Computed values

[PBEsol] cubic TiRh7 (Fm-3m) (remark: without LO-TO splitting): highest-frequency Γ mode without LO–TO splitting = 267 1/cm
[r²SCAN] Mg2C3 (C2/m), +3% biaxial strain in the (100) plane: cell volume per atom = 11.2 Å³ per atom
[PBE0] monoclinic K2SnCl2I4 (C2/m): lowest optical phonon frequency at Γ (imaginary shown as negative) = -26.71 1/cm
[vdW-DF3-opt1] SnGeO4 (Pmn21): calculated Eg = 1.03 eV